Compound  Space group  experiment  Theory  ΔE_f [eV per atom]
TaS2  #190  TaS2 (hexagonal): formation enthalpy -354 kJ/mol, or -1.223 eV/atom (298 K)  vdW-DF-cx  -1.12